| Crystal | Symmetry | Case | Method | Result |
|---|---|---|---|---|
| hafnium titanium vanadium nitride HfTi₂V₂N₅ | R3̄m, no. 166 | - | PET-OMat-S (machine-learned potential) | elastic constant C44 172.3 GPa; Poisson's ratio (Hill average) 0.260; longitudinal speed of sound in a polycrystal 7.566 km/s; transverse speed of sound in a polycrystal 4.311 km/s; elastic Debye temperature 667.8 K |
| Sn₂SSe₃ | C2/m, no. 12 | +2% isotropic strain within the (100) plane | SevenNet-0+D3(BJ) (machine-learned potential) | energy relative to the unstrained cell 5.728 meV/atom; mean in-plane stress, positive in tension 1.845 GPa |